CH3CHC adsorbed on Mo(321) by rev-vdW-DF2 → minimum adsorbate–surface C–Mo distance 2.06 Å, minimum adsorbate–surface H–Mo distance 2.03 Å, maximum C-C bond length within the adsorbate 1.52 Å, length of the longest C-H bond within the adsorbed species 1.16 Å